First-principles data

compound, system, theory, remark, thermochemical threshold energy at 0 K [eV]
reaction Zr(O)H(g) + e⁻ → ZrO⁺(g) + H(g) + 2e⁻, -, ωB97M-V//ωB97X-D3(BJ), not checked against measurements, 9.44
gas-phase dissociative electron attachment e⁻ + BMe2Br → BMe2 + Br⁻, -, CCSD(T)//ωB97X-D3(BJ), not checked against measurements, 1.28
gas-phase DEA reaction CF3O + e⁻ → CF3 + O⁻, parent molecule: trifluoromethoxy radical, CCSD(T)//ωB97X-D3(BJ), not checked against measurements, 2.76
dissociative ionization of gaseous YOF into YF + O⁺ + 2 e⁻ by electron impact, -, PBE0-D3(BJ)//ωB97X-D3(BJ), not checked against measurements, 20.06
gas-phase dissociative ionization e⁻ + Ga(OMe) → Ga⁺ + OCH3 + 2 e⁻, -, ωB97M-V//ωB97X-D3(BJ), not checked against measurements, 9.93
electron ionization of gaseous W(CO)(PH3) with neutral loss of W(PH3) to leave CO⁺ and 2 free electrons, -, CCSD(T)//ωB97X-D3(BJ), not checked against measurements; a ground state's spin is unsure, 15.58
gas-phase ion-pair formation e⁻ + SiH2Ph → SiH2⁻ + Ph⁺ + e⁻, -, ωB97M-V//ωB97X-D3(BJ), not checked against measurements, 10.26
gas-phase dissociative ionization e⁻ + SnCl2(OMe) → SnCl(OMe)⁺ + Cl + 2 e⁻, -, B2GP-PLYP-D3(BJ)//ωB97X-D3(BJ), not checked against measurements, 11.09
electron-induced heterolytic cleavage GeClBr → GeBr⁺ + Cl⁻ in the gas phase, -, r2SCAN-D4//ωB97X-D3(BJ), not checked against measurements, 7.89
gas-phase ion-pair formation e⁻ + HfMeCl → HfMe⁺ + Cl⁻ + e⁻, -, B2GP-PLYP-D3(BJ)//ωB97X-D3(BJ), not checked against measurements, 8.08
gas-phase ion-pair formation e⁻ + Ir(NMe2)2 → Ir(NMe2)⁺ + NMe2⁻ + e⁻, -, ωB97M-V//ωB97X-D3(BJ), not checked against measurements; a ground state's spin is unsure, 10.10
electron ionization of gaseous BCl(NH2) with neutral loss of BCl to leave NH2⁺ and 2 free electrons, -, ωB97M-V//ωB97X-D3(BJ), not checked against measurements, 15.09
electron-impact ion-pair formation from gas-phase BCl2(PH3) producing BCl2⁻ and PH3⁺, -, PBE0-D3(BJ)//ωB97X-D3(BJ), not checked against measurements, 9.58
gas-phase ion-pair formation e⁻ + GaMe(NHtBu) → GaMe⁺ + NHtBu⁻ + e⁻, -, ωB97M-V//ωB97X-D3(BJ), not checked against measurements, 8.87
gas-phase dissociative ionization e⁻ + Mo(NtBu)(NMe2) → Mo(NMe2)⁺ + NtBu + 2 e⁻, -, ωB97M-V//ωB97X-D3(BJ), not checked against measurements, 10.74
gas-phase dissociative ionization e⁻ + InF3(py) → InF2(py) + F⁺ + 2 e⁻, py: pyridine, r2SCAN-D4//ωB97X-D3(BJ), not checked against measurements, 22.26
the gas-phase dissociative electron attachment e⁻ + MoCl5(AsH3) → MoCl4(AsH3)⁻ + Cl, -, PBE0-D3(BJ)//ωB97X-D3(BJ), not checked against measurements, -0.91
the gas-phase dissociative ionization e⁻ + Si(CF3)F → Si(CF3) + F⁺ + 2 e⁻, -, B2GP-PLYP-D3(BJ)//ωB97X-D3(BJ), not checked against measurements, 23.57
the gas-phase dissociative electron attachment e⁻ + BCl2(Me-amd) → BCl2⁻ + Me-amd, "Me-amd: N,N'-dimethylacetamidinato", B2GP-PLYP-D3(BJ)//ωB97X-D3(BJ), not checked against measurements, 4.18
gas-phase dissociative ionization e⁻ + SiH3(NMe2) → SiH3⁺ + NMe2 + 2 e⁻, -, ωB97M-V//ωB97X-D3(BJ), not checked against measurements, 11.81
gas-phase DEA reaction RuI2(CO) + e⁻ → RuI(CO) + I⁻, -, r2SCAN-D4//ωB97X-D3(BJ), not checked against measurements; a ground state's spin is unsure, -0.29
gas-phase dissociative ionization e⁻ + HfBr(NMe2)3 → HfBr(NMe2)2⁺ + NMe2 + 2 e⁻, -, r2SCAN-D4//ωB97X-D3(BJ), not checked against measurements, 9.96
gas-phase DEA reaction SiHCl3 + e⁻ → SiCl3 + H⁻, -, PBE0-D3(BJ)//ωB97X-D3(BJ), not checked against measurements, 3.10
reaction ZrS2(g) + e⁻ → ZrS⁺(g) + S(g) + 2e⁻, -, PBE0-D3(BJ)//ωB97X-D3(BJ), not checked against measurements, 11.96